crystal; functional; remark; log10 of the HPL rate constant k∞ in s⁻¹ at 200 °C
gas-phase reaction SiF3(NHMe) → SiHF3 + HN=CH2; transition-state theory on ωB97M-V//PBE0-D3(BJ); not checked against measurements; -24.8